First-principles data

## trigonal Be3Hg2ZnS6 (space group P3m1)
r2SCAN meta-GGA results
average volume per atom: 19 Å³ per atom

## rhombohedral ThOsH6 (space group R-3m)
r2SCAN meta-GGA results
average volume per atom: 9 Å³ per atom

## Sr5MgS6 (space group C2/m), -1.2% uniaxial strain along [010]
HSE06 hybrid DFT results
average volume per atom: 26 Å³ per atom

## Pb3Ge2SeTe4 (space group R3m)
DFT (PBEsol) results
average volume per atom: 29 Å³ per atom

## orthorhombic YInS3 (space group Pnma)
r²SCAN+D3(BJ)-ATM results
average volume per atom: 22 Å³ per atom

## cubic TiTaCr4 (space group F-43m), +2% biaxial strain in the (110) plane
DFT (PBEsol) results
average volume per atom: 13 Å³ per atom

## monoclinic K2SnHfTe3Se (space group Pm)
mBEEF results
average volume per atom: 33 Å³ per atom

## cubic SrPdF6 (space group Fm-3m), +1% biaxial strain in the (001) plane
HSE06 hybrid DFT results
average volume per atom: 20 Å³ per atom